Calculated properties

Calculations on Rb2SrOsO6 (Fm-3m, #225) with MN15-L yield an electron band mass of 0.80 m_e. Calculations on TaMoPtNi (Pmmm, #47) with PBEsol yield an intrinsic resistivity at 300 K of 13.6 uOhm cm. With WC, we obtain for RuAg3 (P-6m2) (on the lattice of RuRh3) (remark: doubtful) a highest spin moment of any atom of 0.368 Bohr magnetons. With HSE06, we obtain for Zn2OS (Pmmn, #59) a mass density of 5.447 g/cm³, an average distance from each atom to its closest neighbor of 2.102 Å, a lattice parameter a of 3.552 Å, a unit cell dimension b of 4.052 Å, a lattice parameter c of 7.576 Å and a nearest-neighbor distance averaged over Zn atoms of 2.025 Å. With r2SCAN, we obtain for RbAgSb2S4 (C2, #5) a volume of 30.7 Å³/atom. Calculations on cesium hexafluoroosmate(V) (R-3, #148) with PBEsol (remark: doubtful: two programs disagree under PBEsol) yield a volume of 18.4 Å³/atom. With r2SCAN, we obtain for Pd4In3GaSn4 (P-43m, #215) a mass density of 8.416 g/cm³, an average distance from each atom to its closest neighbor of 2.736 Å, a lattice parameter a of 6.378 Å, an average distance d_avg from In to the 4 nearest atoms of 2.789 Å and an average distance d_avg from Ga to the 4 nearest atoms of 2.682 Å. With LDA (VWN), we obtain for ScHfN (P-6m2) a density of states N(E) averaged over approximately EF ± 0.2 eV of 0.390 states/eV per atom. Calculations on NbPtTl (F-43m, #216) with GW (G0W0@r²SCAN) yield a theoretical band gap of 1.16 eV. With r2SCAN, we obtain for Cd3ZnS3Te (P3m1, #156) (+1.5% equibiaxial strain in (0001)) a volume of 26.6 Å³/atom. Calculations on Ni2Al (Fd-3m) with HSE06 yield a volume of 11.8 Å³/atom. With r2SCAN, we obtain for TiIrFeGe (I-4m2, #119) a volume of 13.3 Å³/atom. Measurements on unstrained AlP (zincblende, F-43m) find a thermal conductivity of 90 W/(m K) (298 K) and a thermal conductivity of 0.9 W/(cm K). Calculations on 2H-aluminum phosphide (+1.6% equibiaxial strain in (0001)) with r2SCAN yield a lowest ω_opt(Γ) (< 0 if imaginary) of 113.5 1/cm, an average κL at 300 K of 91.11 W m-1 K-1, a lattice thermal conductivity perpendicular to the c axis at 300 K of 93.69 W m-1 K-1, a lattice thermal conductivity κL along c at 300 K of 85.93 W m-1 K-1 and an orientation-averaged phonon thermal conductivity at 300 K for isotopically pure material of 91.11 W m-1 K-1. With mBEEF, we obtain for TiWPtAl5 (Pmm2, #25) a density of states N(E) averaged over approximately EF ± 0.2 eV of 0.519 states/eV per atom. Calculations on LaIrAs (I41md, #109) (-1% equibiaxial strain in (100)) with vdW-DF-C09 yield a density of states N(E) averaged over approximately EF ± 0.2 eV of 0.604 states/eV per atom. With r2SCAN, we obtain for SrHg2Si2 (I4/mmm, #139) a theoretical band gap of 0.00 eV. Calculations on Hg2Zn2S3Se (R3m, #160) with r2SCAN yield a volume of 23.5 Å³/atom. Calculations on lithium aluminum selenide (R-3m, #166) with BEEF-vdW yield a single-crystal elastic constant C13 of 17.74 GPa, a single-crystal elastic constant C33 of 85.80 GPa, a single-crystal elastic constant C44 of 25.97 GPa, a Poisson's ratio (Hill) of 0.213, a polycrystalline longitudinal sound velocity of 4.899 km/s and a shear sound speed (polycrystalline) of 2.959 km/s. With mTASK, we obtain for Zr2TiFe3 (R-3m) (remark: doubtful) a density of states N(E) averaged over approximately EF ± 0.2 eV of 0.564 states/eV per atom, a spin polarization P close to the Fermi level of 9.36 % and a highest spin moment of any atom of 2.690 Bohr magnetons. With LDA, we obtain for CsRbCaH4 (I4mm) (+4.5% shear strain between [100] and [001]) a mean electronic dielectric constant ε∞ of 3.290 and a long-wavelength refractive index n∞ averaged over polarisation directions of 1.814. Calculations on AlSbAs2 (Cm, #8) with SG4 yield an enthalpy of formation of -0.08 eV per atom. Calculations on TiHfZr2 (Cmmm, #65) with PBEsol yield a density of states N(E) averaged over approximately EF ± 0.2 eV of 1.544 states/eV per atom, a Fermi-surface average of vF of 4.027 10⁵ m/s, a VRH shear modulus G of 36.62 GPa, an aggregate Young's modulus Y (VRH) of 98.16 GPa, a direction-averaged Drude plasma frequency of 6.111 eV and an orientation-averaged ρλ product of 5.885 10⁻¹⁶ Ω m². Calculations on BaAuIn3 (I4mm) with PBEsol yield an intrinsic resistivity at 300 K of 17.7 uOhm cm. Calculations on Mg2CdSn2Te5 (R3m) (on the lattice of Mg2CdZn2Te5) with PBEsol yield a theoretical band gap of 0.00 eV. With r2SCAN, we obtain for Hg2Cd3S2Te3 (Imm2, #44) (in the unit cell of Hg2Zn3S2Te3) (remark: without LO-TO splitting) a top zone-centre optical mode of 304 1/cm. With PBEsol, we obtain for BaMg2O3 (Immm, #71) a theoretical smallest valence-to-conduction band gap at the same k-point of 3.305 eV. Experiment gives unstrained Ag (Fm-3m) a resistivity of 1.62 μΩ cm (300 K, conductivity), a resistivity of 1.6 μΩ cm (bulk) and an electron–phonon coupling constant of 0.13 (recommended thermodynamic lambda). With PBEsol, we obtain for fcc silver ([111] axis strained by +1.6%, remaining dimensions unchanged) a phonon-induced electrical resistivity parallel to the basal plane at 300 K of 1.722 uOhm cm, a phonon-limited resistivity along the c axis at 300 K of 1.775 uOhm cm, a dimensionless electron–phonon coupling λel-ph of 0.131 and an electron MFP at 300 K of 50.12 nm. Calculations on AgTlTe (Pnma, #62) with M06-SX yield a theoretical band gap of 1.16 eV. With r2SCAN, we obtain for AlBNP (P3m1, #156) (under an applied pressure of 5 GPa) a lattice parameter a of 3.130 Å, a lattice parameter c of 5.257 Å, a mass density of 3.083 g/cm³, an average distance from each atom to its closest neighbor of 1.759 Å, a minimum first-shell distance around P of 1.956 Å and a distance from P to its farthest first-shell neighbor of 1.956 Å. Calculations on Mn3FeNi2 (P4/mmm) (+3% biaxial strain in the (110) plane, other dimensions held) with BLYP (remark: doubtful: the cells may be in different spin or electronic states, so their differences needn't come from the stated change) yield a density of states N(E) averaged over approximately EF ± 0.2 eV of 1.067 states/eV per atom, a spin polarization P close to the Fermi level of -14.50 % and a highest spin moment of any atom of 3.503 Bohr magnetons. With vdW-DF-cx, we obtain for ZrNb2C (Cmmm, #65) a density of states N(E) averaged over approximately EF ± 0.2 eV of 0.641 states/eV per atom and a Fermi-surface average of vF of 3.117 10⁵ m/s. Calculations on Pt7In (Fm-3m, #225) with PET-MAD-S 1.6 (machine-learned potential) (remark: without LO-TO splitting) yield a top zone-centre optical mode of 194 1/cm.